DFT results

A dilute Ni solute in D022 TiAl3 [I4/mmm] was studied in r²SCAN (remark: it replaces Ti; with a chemical potential of -1.72 eV for the replaced atom), where its solution energy relative to the elemental solute equals -0.42 eV.
Within r²SCAN, the (100) surface of CaNiSiN [P4/nmm] (ending in CaNiSiN over CaNiSiN) is found to have an E_surf of 1.55 J/m².
Within r²SCAN, the (0 1 0) face of cementite-type Cr3C (terminated by Cr over CrC) is found to have a perpendicular relaxation of the outermost chromium atoms away from the slab's central plane of 0.08 Å.
Within r2SCAN+rVV10, a random solid solution of Cd0.743Mg0.257Se [F-43m] is found to have an E_form of -0.91 eV/atom.
Within HSE, the (Ca_{Ga}–H_{i}) defect complex in monoclinic Ga2O3 (remark: shallow levels aren't counted) is found to have a most positive stable net charge of 1 e and a lowest stable q of 0 e.
Within r2SCAN+rVV10, the (01-12) face of ZnLa3N [R-3c] (terminated by LaZn over La and, on the other side, terminated by La over N) is found to have an average surface energy of 0.99 J/m² and an azimuthally averaged mean surface stress (tensile > 0) of 1.0 N/m.
Within r2SCAN with HSE06 band edges, the Ge_{In} defect in cubic In2Ge2O7 (in the growth that favours it most) (remark: further charges may be stable) is found to have an E_f(q = +1, EF = E_VBM) of -1.17 eV and an E_f(q = -1, EF = E_VBM) of 4.81 eV.
The (0 0 1) face of scheelite ZrGeO4 (terminated by 2 O over ZrGe) was studied in r²SCAN, where its E_surf equals 1.15 J/m².
The (1 1 0) face of A15 IrNb3 (terminated by a half-occupied layer of Nb over Nb and Ir) was studied in r²SCAN, where its scalar surface stress ½ Tr f (positive if tensile) equals 2.7 N/m.
Within HSE, the (Au_{Si}–H_{i}) defect complex in diamond cubic Si [Fd-3m] (remark: another spin is within 0.1 eV) is found to have a M_tot (q = 0) of 2 Bohr magnetons.
The V_{O} defect in ZnAg2O4 [I4_1/a] (in equilibrium with the phases into which the crystal would decompose) was studied in r2SCAN with HSE06 band edges (remark: further charges may be stable; The perfect crystal gains by a distortion that a defect or a carrier set off in another calculation, so it is probably unstable at 0 K, and these numbers are for the undistorted form), where its E_f(q = +1, EF = E_VBM) equals -0.35 eV, its E_f(q = 0, EF = E_VBM) equals 0.75 eV, its E_f(q = -1, EF = E_VBM) equals 2.27 eV and its E_f(q = -2, EF = E_VBM) equals 4.14 eV.
Within r2SCAN+rVV10 with HSE06 band edges, the V_{K} defect in AuKSe [Cmcm] (in the growth that favours it most) (remark: further charges may be stable) is found to have an E_f(q = 0, EF = E_VBM) of 1.49 eV and an E_f(q = -1, EF = E_VBM) of 1.57 eV.